DFT results

Compound; Symmetry; Method; Result
LiKMoO4; I-4, #82; SevenNet-0 (machine-learned potential); "elastic stiffness coefficient c44 6.80 GPa; Poisson's ratio (Voigt–Reuss–Hill average) 0.367; polycrystalline longitudinal sound velocity 3.655 km s⁻¹; transverse elastic wave velocity in the polycrystal 1.677 km s⁻¹; θD from the mean sound velocity 208.0 K"
Ba2CuAl2; R-3m, #166; MACE-MPA-0 (machine-learned potential); "elastic stiffness coefficient c44 0.69 GPa; Poisson's ratio (Voigt–Reuss–Hill average) 0.276"
ordered Ba0.5Ca0.5AuBi; P-3m1, #164; GGA-PBEsol; "elastic stiffness coefficient c44 23.16 GPa; Poisson's ratio (Voigt–Reuss–Hill average) 0.283; polycrystalline longitudinal sound velocity 2.856 km s⁻¹; transverse elastic wave velocity in the polycrystal 1.572 km s⁻¹; θD from the mean sound velocity 170.9 K"
HgCd5Se2Te4; P3m1; PET-OMat-S (machine-learned potential); "elastic stiffness coefficient c44 12.14 GPa; Poisson's ratio (Voigt–Reuss–Hill average) 0.333; polycrystalline longitudinal sound velocity 3.076 km s⁻¹; transverse elastic wave velocity in the polycrystal 1.540 km s⁻¹; θD from the mean sound velocity 158.4 K"
ordered Ge0.5Sn0.5Se0.5Te0.5; R-3m, #166; PET-OMat-S (machine-learned potential); "elastic stiffness coefficient c44 43.21 GPa; Poisson's ratio (Voigt–Reuss–Hill average) 0.251; polycrystalline longitudinal sound velocity 3.678 km s⁻¹; transverse elastic wave velocity in the polycrystal 2.119 km s⁻¹; θD from the mean sound velocity 232.3 K"
Y2ZnPt3; R-3m; PET-OMat-S (machine-learned potential); "elastic stiffness coefficient c44 33.24 GPa; Poisson's ratio (Voigt–Reuss–Hill average) 0.316; polycrystalline longitudinal sound velocity 4.127 km s⁻¹; transverse elastic wave velocity in the polycrystal 2.140 km s⁻¹; θD from the mean sound velocity 268.5 K"
BaZnBiH; P3m1, #156; MACE-MPA-0 (machine-learned potential); "elastic stiffness coefficient c44 28.83 GPa; Poisson's ratio (Voigt–Reuss–Hill average) 0.258; polycrystalline longitudinal sound velocity 3.244 km s⁻¹; transverse elastic wave velocity in the polycrystal 1.853 km s⁻¹; θD from the mean sound velocity 209.2 K"
Ga4BP5; I-4m2, #119; PET-MAD-S 1.6 (machine-learned potential); "elastic stiffness coefficient c44 78.71 GPa; Poisson's ratio (Voigt–Reuss–Hill average) 0.220; empirically estimated Vickers hardness 9.601 GPa; polycrystalline longitudinal sound velocity 6.626 km s⁻¹; transverse elastic wave velocity in the polycrystal 3.969 km s⁻¹; θD from the mean sound velocity 496.2 K"
TaNbMoRh; F-43m, #216; GGA-PBEsol; "elastic stiffness coefficient c44 91.09 GPa; direction-averaged ωp 5.332 eV; product of resistivity and electron mean free path, averaged over directions 7.821 10⁻¹⁶ Ω m²; Poisson's ratio (Voigt–Reuss–Hill average) 0.333; polycrystalline longitudinal sound velocity 5.457 km s⁻¹; transverse elastic wave velocity in the polycrystal 2.730 km s⁻¹"
Ba2AuN; R3m, #160; PET-OMAD-S (machine-learned potential); "elastic stiffness coefficient c44 22.03 GPa; Poisson's ratio (Voigt–Reuss–Hill average) 0.316; polycrystalline longitudinal sound velocity 2.913 km s⁻¹; transverse elastic wave velocity in the polycrystal 1.512 km s⁻¹; θD from the mean sound velocity 167.8 K"
ordered Ba0.5Sr0.5TeO4; R-3, #148; MACE-MPA-0+D3(BJ) (machine-learned potential); "elastic stiffness coefficient c44 32.93 GPa; Poisson's ratio (Voigt–Reuss–Hill average) 0.323; polycrystalline longitudinal sound velocity 3.752 km s⁻¹; transverse elastic wave velocity in the polycrystal 1.918 km s⁻¹; θD from the mean sound velocity 248.1 K"
Rb2GeF4Br2; I4/mmm; PET-MAD-S 1.6+D3(BJ) (machine-learned potential); "elastic stiffness coefficient c44 1.41 GPa; Poisson's ratio (Voigt–Reuss–Hill average) 0.405; polycrystalline longitudinal sound velocity 2.610 km s⁻¹; transverse elastic wave velocity in the polycrystal 1.042 km s⁻¹; θD from the mean sound velocity 121.3 K"
Au6InSn; P-6m2, #187; MACE-MPA-0 (machine-learned potential); "elastic stiffness coefficient c44 7.33 GPa; Poisson's ratio (Voigt–Reuss–Hill average) 0.452; polycrystalline longitudinal sound velocity 2.660 km s⁻¹; transverse elastic wave velocity in the polycrystal 0.787 km s⁻¹; θD from the mean sound velocity 99.36 K"
CaAuZn2Sn; I4mm, #107; MACE-MPA-0 (machine-learned potential); "elastic stiffness coefficient c44 19.90 GPa; Poisson's ratio (Voigt–Reuss–Hill average) 0.372; polycrystalline longitudinal sound velocity 3.141 km s⁻¹; transverse elastic wave velocity in the polycrystal 1.417 km s⁻¹; θD from the mean sound velocity 169.8 K"
CuGaGe; F-43m, #216; GGA-PBEsol; "elastic stiffness coefficient c44 30.74 GPa; Poisson's ratio (Voigt–Reuss–Hill average) 0.375; polycrystalline longitudinal sound velocity 4.254 km s⁻¹; transverse elastic wave velocity in the polycrystal 1.901 km s⁻¹; θD from the mean sound velocity 252.4 K"
Zr2N2O; I4/mmm, #139; PET-MAD-S 1.6 (machine-learned potential); "elastic stiffness coefficient c44 17.89 GPa; Poisson's ratio (Voigt–Reuss–Hill average) 0.377; polycrystalline longitudinal sound velocity 6.771 km s⁻¹; transverse elastic wave velocity in the polycrystal 3.011 km s⁻¹; θD from the mean sound velocity 387.5 K"
ordered In0.2Ga0.8As; R3m, #160; PET-MAD-S 1.6+D3(BJ) (machine-learned potential); "elastic stiffness coefficient c44 32.38 GPa; Poisson's ratio (Voigt–Reuss–Hill average) 0.255; empirically estimated Vickers hardness 5.558 GPa; polycrystalline longitudinal sound velocity 4.543 km s⁻¹; transverse elastic wave velocity in the polycrystal 2.607 km s⁻¹; θD from the mean sound velocity 300.8 K"
Ge2SnS3Se3; P3m1, #156; rVV10; "elastic stiffness coefficient c44 8.09 GPa; Poisson's ratio (Voigt–Reuss–Hill average) 0.302"
Hg3Zn4Se7; R3, #146; PET-OMat-S (machine-learned potential); "elastic stiffness coefficient c44 17.99 GPa; Poisson's ratio (Voigt–Reuss–Hill average) 0.316; polycrystalline longitudinal sound velocity 3.467 km s⁻¹; transverse elastic wave velocity in the polycrystal 1.798 km s⁻¹; θD from the mean sound velocity 201.1 K"
MgBeZn2S4; R3m, #160; PET-OMat-S (machine-learned potential); "elastic stiffness coefficient c44 26.31 GPa; Poisson's ratio (Voigt–Reuss–Hill average) 0.300; polycrystalline longitudinal sound velocity 5.938 km s⁻¹; transverse elastic wave velocity in the polycrystal 3.174 km s⁻¹; θD from the mean sound velocity 392.5 K"
Zr4AuIn3; P4/mmm, #123; SevenNet-l3i5 (machine-learned potential); "elastic stiffness coefficient c44 46.19 GPa; Poisson's ratio (Voigt–Reuss–Hill average) 0.379; polycrystalline longitudinal sound velocity 3.887 km s⁻¹; transverse elastic wave velocity in the polycrystal 1.718 km s⁻¹; θD from the mean sound velocity 206.6 K"
ordered Mg0.4Cd0.6S0.8Te0.2; R3m, #160; MACE-MPA-0 (machine-learned potential); "elastic stiffness coefficient c44 12.29 GPa; Poisson's ratio (Voigt–Reuss–Hill average) 0.355; polycrystalline longitudinal sound velocity 4.108 km s⁻¹; transverse elastic wave velocity in the polycrystal 1.947 km s⁻¹; θD from the mean sound velocity 216.6 K"
KAg2YCl6; R-3, #148; PET-MAD-S 1.6 (machine-learned potential); "elastic stiffness coefficient c44 5.76 GPa; Poisson's ratio (Voigt–Reuss–Hill average) 0.328; polycrystalline longitudinal sound velocity 2.884 km s⁻¹; transverse elastic wave velocity in the polycrystal 1.460 km s⁻¹; θD from the mean sound velocity 156.6 K"
Nb2WMo2; I4/mmm, #139; PET-OMat-S (machine-learned potential); "elastic stiffness coefficient c44 61.21 GPa; Poisson's ratio (Voigt–Reuss–Hill average) 0.348; polycrystalline longitudinal sound velocity 5.428 km s⁻¹; transverse elastic wave velocity in the polycrystal 2.620 km s⁻¹; θD from the mean sound velocity 342.4 K"
La6MoSe12; R-3, #148; GGA-PBEsol; "elastic stiffness coefficient c44 19.70 GPa; Poisson's ratio (Voigt–Reuss–Hill average) 0.320; polycrystalline longitudinal sound velocity 3.562 km s⁻¹; transverse elastic wave velocity in the polycrystal 1.832 km s⁻¹; θD from the mean sound velocity 200.1 K"
MgRuIrAl; F-43m, #216; HSE; "elastic stiffness coefficient c44 107.7 GPa; Poisson's ratio (Voigt–Reuss–Hill average) 0.277; polycrystalline longitudinal sound velocity 5.626 km s⁻¹; transverse elastic wave velocity in the polycrystal 3.125 km s⁻¹; θD from the mean sound velocity 431.6 K"
AuIn2SbTe2; I-4m2; GGA-PBEsol; "elastic stiffness coefficient c44 22.40 GPa; Poisson's ratio (Voigt–Reuss–Hill average) 0.345; polycrystalline longitudinal sound velocity 3.215 km s⁻¹; transverse elastic wave velocity in the polycrystal 1.562 km s⁻¹; θD from the mean sound velocity 162.4 K"
Ta3Mo3Al2C4; P-3m1, #164; PET-OMat-S (machine-learned potential); "elastic stiffness coefficient c44 131.6 GPa; Poisson's ratio (Voigt–Reuss–Hill average) 0.266; polycrystalline longitudinal sound velocity 6.013 km s⁻¹; transverse elastic wave velocity in the polycrystal 3.394 km s⁻¹; θD from the mean sound velocity 478.7 K"
Li2TlAsBr6; R-3, #148; PET-OMat-S (machine-learned potential); "elastic stiffness coefficient c44 4.99 GPa; Poisson's ratio (Voigt–Reuss–Hill average) 0.280; polycrystalline longitudinal sound velocity 2.402 km s⁻¹; transverse elastic wave velocity in the polycrystal 1.327 km s⁻¹; θD from the mean sound velocity 138.6 K"
Al3AsSb2; P-3m1, #164; PET-MAD-S 1.6 (machine-learned potential); "elastic stiffness coefficient c44 43.08 GPa; Poisson's ratio (Voigt–Reuss–Hill average) 0.304; polycrystalline longitudinal sound velocity 4.745 km s⁻¹; transverse elastic wave velocity in the polycrystal 2.518 km s⁻¹; θD from the mean sound velocity 300.3 K"
BeZn5S6; P3m1, #156; PET-MAD-S 1.6 (machine-learned potential); "elastic stiffness coefficient c44 31.05 GPa; Poisson's ratio (Voigt–Reuss–Hill average) 0.298; polycrystalline longitudinal sound velocity 5.696 km s⁻¹; transverse elastic wave velocity in the polycrystal 3.054 km s⁻¹; θD from the mean sound velocity 382.1 K"
La3InO; P4/mmm, #123; MACE-MPA-0 (machine-learned potential); "elastic stiffness coefficient c44 38.64 GPa; Poisson's ratio (Voigt–Reuss–Hill average) 0.292; polycrystalline longitudinal sound velocity 3.633 km s⁻¹; transverse elastic wave velocity in the polycrystal 1.967 km s⁻¹; θD from the mean sound velocity 221.1 K"